Compound; Method; Nearest-neighbour C_ads–Co_surf distance [Å]; Nearest-neighbour H_ads–Co_surf distance [Å]; max. C-C bond length (adsorbate) [Å]; C–H bond length in the adsorbate [Å]
CHCHCHCHCH adsorbed on the Co (0001) facet; rev-vdW-DF2; 1.94; 1.78; 1.45; 1.15